Formula & System & Theory & Result \\
\hline
lone CH4 molecule on a substrate-free, pristine SiO2 sheet with the hexagonal bilayer structure & at the transition state for passing through & r2SCAN+rVV10 & opening enlargement, mean lateral displacement of the nearest Si atoms away from the guest 0.04 Å \\
isolated Kr atom on a suspended pristine bilayer of hexagonal SiO2 & at the transition state for passing through & r2SCAN+rVV10 & opening enlargement, mean lateral displacement of the nearest O atoms away from the guest 0.14 Å; opening enlargement, mean lateral displacement of the nearest Si atoms away from the guest 0.04 Å \\